Calculated properties

| Compound | Symmetry | System | Theory | Remark | Result |
|---|---|---|---|---|---|
| dried amorphous SiO2 substrate with exposed, strained silicon sites and 1.4 × 10¹⁴ free OH groups per cm² | - | O atom (bonded to C, and to Si of the surface) of intact adsorbed butanal, θ = 0.69 nm⁻² | r2SCAN+rVV10 | one small patch, and a learned potential made the glass; the surface is metastable, as it has a lower form; at best metastable, as a reacted form is lower | O–C bond length 1.24 Å; adsorbate–surface O–Si bond length 1.84 Å; height along the surface normal, measured from the adsorbate-free slab's topmost heavy atom 0.2 Å |
| clean amorphous HfO2 | - | reaction MoCl5 → MoCl4* + Cl* at a full inhibitor layer of butanethiol (bound by BuSH → C4H9S* + H*; 0.8 per nm²), A = 1.19 nm² per cell | optB88-vdW//r2SCAN+rVV10 | not checked against measurements; one patch of a glass that a learned potential made | ΔE, separated reactants → adsorbed products -2.82 eV |
| AlMe2Cl adsorbed on amorphous Si3N4 with 4.3 NH2 and 4.3 NH per nm² | - | coverage 0.86 per nm², intact | HSE06-D3//r2SCAN+rVV10 | not checked against measurements; one small patch, and a learned potential made the glass; the surface is metastable, as it has a lower form | E(adsorbate/surface) − E(surface) − ½E([AlMe2Cl]2) -1.43 eV |
| neutral Ti atom interacting with a neutral Xe atom in vacuum | - | lowest-energy state found, separate α and β spatial orbitals | scalar-relativistic CCSD(T) | less sure, as one determinant describes the pair poorly; unlike r2SCAN's | number of unpaired electrons (n_α − n_β) at r = 2 Å 2 |
| F4 Mo1 O1 | #14 | - | optB88-vdW//rev-vdW-DF2 | not checked against measurements; has imaginary modes | E_f (from solid Mo and O₂ gas and F₂ gas) -2.59 eV atom⁻¹ |
| hydroxylated (010) surface of β-Ga2O3 with terminal and bridging OH densities of 5.8 and 5.8 nm⁻², respectively | - | reaction O-H* + Hf(NMe2)4 → O-Hf(NMe2)3* + HNMe2 (first ligand exchange), A = 1.37 nm² per surface cell | r2SCAN+rVV10 | other bonds change too | zero-point correction to the activation barrier, from the start of the path -0.07 eV; difference in zero-point energy between the transition state and the separated reactants -0.03 eV; ZPE contribution to the overall reaction energy, with reactants and products both at infinite separation 0.02 eV |
| Hf1 O4 Zr1 | #7 | F_O–C_O complex, atomically ordered alloy, global-minimum geometry for each charge state q | HSE06 | the supercell may bias an open shell's anisotropy; not checked against measurements | lowest eigenvalue of the elastic dipole tensor in charge state -2, with the Fermi level at the VBM (positive for lattice expansion) 4.7 eV; P_2 (principal elastic dipole components ordered P_1 ≤ P_2 ≤ P_3, positive = expansive), q = -2, E_F = E_VBM 16.2 eV; maximum eigenvalue of the elastic dipole tensor P_ij for q = -2 and E_F = E_VBM (positive = expansive) 21.1 eV |
| amorphous indium gallium zinc oxide with an atomic ratio of In:Ga:Zn = 1:2:1 | - | O atom (bonded to 2 Ga and 2 Zn; 2.39 Å from the defect) at an O vacancy holding one H (charge +1; as H on metal; the missing O was bonded to 1 In, 1 Ga and 1 Zn; nearest metals Ga at 1.8 Å, In at 2.1 Å, Zn at 2.5 Å, Ga at 2.8 Å and Zn at 3.4 Å) | HSE06 on r2SCAN geometries | such values missed their lab check; a learned potential made the glass | ¹⁷O quadrupole coupling C_Q (eQV_zz/h) -3.33 MHz |
| gaseous Ge(tBu)Cl3⁻ | - | doublet, anion of: (tert-butyl)trichlorogermane | ωB97X-D3(BJ) | - | largest chlorine–germanium–chlorine bond angle 145 degrees |
| dissociative electron ionisation of an isolated WH2Cl4 molecule into WH2Cl3⁺, atomic chlorine and 2 outgoing electrons | - | - | ωB97M-V//ωB97X-D3(BJ) | not checked against measurements | 0 K thermochemical limit for the reaction 10.88 eV |
| Si | #227 | ordered B-for-Si substitution (1 per 32 Si sites), neutral Si31B supercell, space group I-43m, (111)[11-2] shear, all other stress components relaxed | PBEsol | - | true shear stress τ at γ = 21% 6.38 GPa; true shear stress τ at γ = 24.5% 6.58 GPa; true shear stress τ at γ = 28% 6.82 GPa; true shear stress τ at γ = 31.5% 6.59 GPa |
| bare W(110) surface | - | F atom (bonded to C, and to W of the surface) of intact adsorbed hexafluoroacetylacetone (enol), θ = 0.88 nm⁻² | r2SCAN ΔSCF on r2SCAN+rVV10 geometries | not checked against measurements | core-level F 1s binding-energy shift (relative to F bonded to C in gaseous Hhfac, 1.34 Å from its heavy neighbour, after adding the adsorbate-free surface's work function) -2.29 eV; initial-state part of the F 1s shift (relative to F bonded to C in gaseous Hhfac, 1.34 Å from its heavy neighbour, after adding the adsorbate-free surface's work function) 0.40 eV; final-state (screening) part of the F 1s shift (relative to F bonded to C in gaseous Hhfac, 1.34 Å from its heavy neighbour, after adding the adsorbate-free surface's work function) -2.69 eV |